First-principles data

At the DFT-r2SCAN level, PtAl2 (Fm-3m) (fluorite-type structure, in shear on (110) along [1-10], other stresses relaxed) (remark: past the peak, where the crystal may have given way; past the first instability in r2SCAN) shows a τ_true at shear strain γ = 43.8% of 15.6 GPa.
At the DFT-r2SCAN level, TiSi2 (No. 180) (C40 phase, pure shear stress on the (0001) plane in the [01-10] direction) shows a τ_true at shear strain γ = 1.4% of 1.42 GPa, a τ_true at shear strain γ = 3.5% of 3.50 GPa, a τ_true at shear strain γ = 7% of 6.79 GPa, a τ_true at shear strain γ = 10.5% of 9.59 GPa, a τ_true at shear strain γ = 14% of 11.5 GPa and a τ_true at shear strain γ = 17.5% of 12.7 GPa.
According to DFT-PBEsol, CoSi2 (No. 225) (fluorite phase, (110)[001] shear deformation with the remaining strain components free to relax) (remark: past the first instability in r2SCAN) has a τ_true at shear strain γ = 14% of 8.70 GPa, a τ_true at shear strain γ = 15.8% of 8.98 GPa, a τ_true at shear strain γ = 17.5% of 9.76 GPa, a τ_true at shear strain γ = 21% of 12.7 GPa, a τ_true at shear strain γ = 24.5% of 15.7 GPa and a τ_true at shear strain γ = 28% of 18.3 GPa.
According to rev-vdW-DF2, BN (P63/mmc) (layered hexagonal structure, in shear on (0001) along [1-100], other stresses relaxed) has a τ_true at shear strain γ = 1.4% of 0.08 GPa, a τ_true at shear strain γ = 3.5% of 0.18 GPa, a τ_true at shear strain γ = 5.2% of 0.26 GPa, a τ_true at shear strain γ = 6.1% of 0.28 GPa, a τ_true at shear strain γ = 7% of 0.30 GPa and a τ_true at shear strain γ = 8.8% of 0.32 GPa.